compound & space group & method & result \\
\hline
CuAuSn$_2$ intermetallic & #164 & DFT-r2SCAN & bulk modulus K 89 GPa \\
NbZnAl$_2$ intermetallic & #119 & DFT-r2SCAN & σ$_{abs}$/V for a small spherical nanoparticle in water at λ = 400–700 nm 9.5 μm²/μm³; σ$_{abs}$/V for a small spherical nanoparticle in water at λ = 700–1350 nm 7.1 μm²/μm³ \\
LaY12In3 & P4/mmm & DFT-r2SCAN & mean net atomic charge of La from Bader analysis -0.35 e; mean net atomic charge of Y from Bader analysis 0.62 e; mean net atomic charge of In from Bader analysis -2.29 e \\
barium scandium sulfide (Ba$_5$ScS$_6$) & #12 & r²SCAN+rVV10 & E$_f$ -2.3 eV/atom \\